C3FLi3Mn2O9 in #9 by r2SCAN+U -> shear modulus 26 GPa, Young's modulus 70 GPa
Ba4FMn2O11Ta2 in #131 by r²SCAN -> shear modulus 82 GPa, Young's modulus 207 GPa